* MnBe2I6 (Ibam): r2SCAN+U calculated density 3.88 g/cc, energy relative to competing phases 22 meV atom⁻¹
* Sr2Fe3As4 (Ibam): DFT (r2SCAN) maximum atomic magnetic moment μ_max 2.90 μ_B, volume magnetization μ0M 0.14 T, abs((N_↑ − N_↓)/(N_↑ + N_↓)) at EF 35 %, energy of the lowest non-ferromagnetic order relative to the ferromagnetic state -246 meV per magnetic atom
* LuLiOF2 (P2_1/c): hybrid DFT (HSE06) calculated Eg 6.5 eV
* NaY(CO3)2 (R-3): DFT (r2SCAN) calculated density 3.20 g/cc, atomization energy per atom 6.03 eV/atom
* half-Heusler PtErSb: DFT-PBE E_f -1.2 eV/atom
* FeLa2KO4 (P-3m1): a learned potential ΔE from this crystal to the lowest-energy alternative found by structure search (both optimized with a machine-learned interatomic potential) 8 meV atom⁻¹
* In4AuYb (Cmcm): DFT (r2SCAN) E_f -0.4 eV/atom
* K2Cu2CdC6N6 (Cm): DFT (r2SCAN) volume per atom 19 A^3/atom
* AlMn9 (Pmc2_1): DFT (r2SCAN) E_f -0.1 eV/atom
* NiBaC2 (P4/nmm): hybrid DFT (HSE06) bulk modulus calculated with the HSE06 hybrid functional 59 GPa, shear modulus (HSE06) 22 GPa, E (HSE06) 59 GPa
* FeIrSi (P-62m): DFT (r2SCAN) volume per atom 13 A^3/atom
* CrCs3F5 (P4/mbm): r2SCAN+U (remark: the magnetic order is undecided) net magnetic moment μ 0.4 Bohr magnetons per atom